Computed values

Crystal  System  Functional  Remark  Result
*SiF2N(CH3)2 → *SiFN(CH3)2 + *F on the Co/Si-terminated CoSi2(110) facet  -  optB88-vdW//rev-vdW-DF2  the same calculation in rev-vdW-DF2 missed its lab check  barrier height from the adsorbed reactant to the transition state 0.65 eV
surface reaction SiH4_ad → SiH3_ad + H_ad on Si-terminated MoSi2(112) (tetragonal phase) in the presence of 9.7 coadsorbed F per nm²  slab cell with a surface area of 1.24 nm²  RPBE//rev-vdW-DF2  the surface itself rearranges; the barrier may be too high, as the path starts above the reactants' lowest state; the layer rearranges into a higher form than its reference, and a lower one may exist; may include a further rebuilding of the surface; the reactant is unbound in this method, so this means little  barrier height from the adsorbed reactant to the transition state 1.35 eV
the reaction RuCl2(CO)3* → RuCl(CO)3* + Cl* on Ru(0001) precovered with 3.9 C2H5 per nm²  1.02 nm² cell  RPBE//rev-vdW-DF2  the saddle has no imaginary mode on a rigid slab; the layer rearranges into a higher form than its reference, and a lower one may exist  barrier height from the adsorbed reactant to the transition state 0.38 eV; TS energy vs. gas-phase reactant -0.97 eV; change in transition-state energy from the clean surface, with both energies relative to the gas 1.72 eV
the reaction AlH(CH3)Cl* → AlH(CH3)* + Cl* on Al-terminated NiAl(100)  -  r²SCAN+rVV10//rev-vdW-DF2  the same calculation in rev-vdW-DF2 missed its lab check  barrier height from the adsorbed reactant to the transition state 0.22 eV; TS energy vs. gas-phase reactant -2.55 eV
reaction MoO2(acac)2* → MoO(acac)2* + O* on Mo(321) precovered with 1.2 acac per nm²  1.67 nm² cell, acac: acetylacetonate  rev-vdW-DF2  this method missed its lab check on clean surfaces' barriers; the saddle has no imaginary mode on a rigid slab  barrier height from the adsorbed reactant to the transition state 0.64 eV; TS energy vs. gas-phase reactant -5.54 eV
N(CH3)2 ligand loss from Al(N(CH3)2)Cl* to give AlCl* and N(CH3)2* on the Al-terminated (10-11) surface of Ni2Al3  -  rev-vdW-DF2  this method missed its lab check  barrier height from the adsorbed reactant to the transition state 0.81 eV
reaction Rh(acac)(cod)* → Rh(cyclo[CCH2CH2CHCHCH2CH2CH])(acac)* + H* on Rh(211) precovered with 11.2 H per nm²  1.78 nm² cell, acac: acetylacetonate, cod: 1,5-cyclooctadiene  optB88-vdW//rev-vdW-DF2  the same calculation in rev-vdW-DF2 missed its lab check on clean surfaces' barriers  barrier height from the adsorbed reactant to the transition state 0.10 eV; TS energy vs. gas-phase reactant -1.96 eV
the reaction Hf(NH3)Cl* → Hf(NH3)* + Cl* on Hf/N-terminated HfN(100)  -  rev-vdW-DF2  this method missed its lab check  barrier height from the adsorbed reactant to the transition state 0.65 eV
cleavage of adsorbed SiCl4 to adsorbed SiCl3 plus adsorbed Cl on Ru/Si-terminated CsCl-type RuSi(110) precovered to 6.2 CO per nm²  slab cell with a surface area of 0.97 nm²  rev-vdW-DF2  this method missed its lab check on clean surfaces' barriers; DFT didn't follow the whole path  barrier height from the adsorbed reactant to the transition state 1.12 eV; TS energy vs. gas-phase reactant 0.68 eV
the reaction Al(N(CH3)2)3* → Al(N(CH3)2)2* + N(CH3)2* on Al-terminated RuAl(100) precovered with 1.9 Me-amd per nm²  1.61 nm² cell, Me-amd: N,N'-dimethylacetamidinate  r²SCAN+rVV10//rev-vdW-DF2  the same calculation in rev-vdW-DF2 missed its lab check on clean surfaces' barriers  barrier height from the adsorbed reactant to the transition state 0.99 eV; TS energy vs. gas-phase reactant -1.83 eV; change in transition-state energy from the clean surface, with both energies relative to the gas 0.35 eV
reaction Al(CH3)2F* → Al(CH3)F* + CH3* on Al-terminated D0₂₃-ZrAl3(110)  -  r²SCAN+rVV10//rev-vdW-DF2  the same calculation in rev-vdW-DF2 missed its lab check; the top lies below the separated reactants or products  barrier height from the adsorbed reactant to the transition state 0.03 eV; TS energy vs. gas-phase reactant -1.76 eV
CH3C(CH2)CH3 elimination step Cu(CH3C(CH2)CH3)* ⟶ Cu* + CH3C(CH2)CH3* on an η2-CuAl(001) slab with mixed Al/Cu termination (lattice axes b < c < a)  -  optB88-vdW//rev-vdW-DF2  the same calculation in rev-vdW-DF2 missed its lab check  barrier height from the adsorbed reactant to the transition state 0.92 eV
elementary step Cu(dmap)2* → Cu(CH3N(CH3)CH2C(CH3)O)(dmap)* + H* over Al-terminated θ-phase CuAl2(001) carrying 5.5 C2H5 nm⁻²  1.83 nm² cell, dmap: 1-dimethylamino-2-propoxide  RPBE//rev-vdW-DF2  the surface itself rearranges; the layer rearranges into a higher form than its reference, and a lower one may exist; an adsorbed state may be short-lived; it may split as it lands; the reactant is unbound in this method, so this means little  barrier height from the adsorbed reactant to the transition state 2.22 eV
reaction IrCp(CO)2* → Ir(cyclo[CCHCHCHCH])(CO)2* + H* on Ir(211) precovered with 7.7 O per nm²  slab cell with a surface area of 1.82 nm²  RPBE//rev-vdW-DF2  an adsorbed state may be short-lived; further bonds break past the saddle; the reactant is unbound in this method, so this means little  barrier height from the adsorbed reactant to the transition state 0.73 eV
SiH3Cl* dissociation to SiH3* + Cl* on the Co/Si termination of CoSi(100), Cp-precovered at 1.9 nm⁻²  slab cell with a surface area of 1.56 nm²  rev-vdW-DF2  this method missed its lab check on clean surfaces' barriers; it may split as it lands; the barrier may be too high, as the path starts above the reactants' lowest state  barrier height from the adsorbed reactant to the transition state 0.60 eV
the reaction Ir(CH2CHCH2)* → Ir(CH2CHCH)* + H* on Si-terminated IrSi(011) (axes b < a < c) precovered with 2.5 Cl per nm²  1.57 nm² cell  optB88-vdW//rev-vdW-DF2  the same calculation in rev-vdW-DF2 missed its lab check on clean surfaces' barriers; the barrier may be too low, as DFT didn't follow the whole path  barrier height from the adsorbed reactant to the transition state 1.96 eV; reverse activation energy relative to the separately adsorbed products 1.22 eV; change in transition-state energy from the clean surface, with both energies relative to the gas 0.10 eV